DFT results

## KLaTi2O6 (space group P4/mmm), Ba substituting for La, 1 in 4
r²SCAN results
remark: doubtful: the moment doesn't fit the electron count, so bands are partly filled on this k-mesh
total spin moment m$_s$ of the cell: 0.552 Bohr magnetons
maximum site-projected spin moment: 0.033 Bohr magnetons

## NbSSe (space group P6$_3$mc, #186)
PBE+D3(BJ) results
lattice parameter a: 3.361 Å
lattice constant c: 11.90 Å
volumetric mass density: 5.819 g/cm3
average nearest-neighbour interatomic distance: 2.506 Å
mean interlayer spacing ⟨d⟩: 5.949 Å

## TiWMoNi (space group F-43m)
EAM (force field) results
atomic volume: 15 Å3/atom

## GaAl3Sb4 (space group R3m), Zn substituting for Al (site 1 of 3), 8.33% Zn
r²SCAN results
calculated widest band gap in the vicinity of the Fermi level: 0.886 eV
calculated highest occupied to lowest unoccupied eigenvalue gap: 0.000 eV

## ordered W$_{0.5}$Mo$_{0.5}$Se$_2$ (space group Pm, #6), atomically thin sheet, 2 ML
PBE+D3(BJ) results
cleaving energy: 0.6 J/m2

## gamma-TiCu (space group P4/nmm, #129), (001) surface, 11.9 Å thick
EAM (force field) results
E$_{surf}$: 1.8 J/m2

## AlSc$_2$N$_3$ (space group Immm, #71), carbon replacing nitrogen (site 2 of 2), C doping level: 16.7%
r²SCAN results
remark: doubtful: the moment doesn't fit the electron count, so bands are partly filled on this k-mesh
total spin moment m$_s$ of the cell: 0.571 Bohr magnetons
maximum site-projected spin moment: 0.175 Bohr magnetons

## Li4Co3OF8 (space group Cm), neutral Co vacancy (site 1 of 3), 48-atom cell, from the pure elements
GGA-PBEsol results
energy of formation: -0.7 eV

## CrSi$_2$ (space group I4/mmm, #139), (110) surface, 13.1 Å thick
r²SCAN results
remark: doubtful
N(E) within ~0.2 eV of E$_F$: 0.471 states/eV per atom

## ordered Cd$_{0.5}$Zn$_{0.5}$Te (space group P3m1, #156), (11$\bar{2}$0) surface, 6.6 Å thick
PET-OMAD-S (machine-learned potential) results
E$_{surf}$: 0.2 J/m2

## WSSe (space group R3m, #160), atomically thin sheet, 3 ML
rVV10 results
remark: doubtful
ionisation energy: 3.6 eV

## AgInSn (space group Amm2, #38)
GGA-PBEsol results
lattice parameter a: 3.002 Å
lattice parameter b: 3.472 Å
lattice constant c: 12.91 Å
volumetric mass density: 8.426 g/cm3
average nearest-neighbour interatomic distance: 2.981 Å
shortest interatomic distance: 2.971 Å